orthorhombic ordered Hf$_{0.5}$Zr$_{0.5}$Al$_{3}$ [Cmcm]; r²SCAN; average nearest-neighbor distance around Hf (CN = 12) 2.889 angstrom